Simulation summary

Compound	System	Theory	Forming B–H bond length [Å]	MBO(B···H) for the bond being formed
transition state for the gas-phase ligand-exchange reaction SiH2I2 + BBr3 → SiHBrI2 + BHBr2	singlet pathway	ωB97X-D3(BJ)	1.29	0.48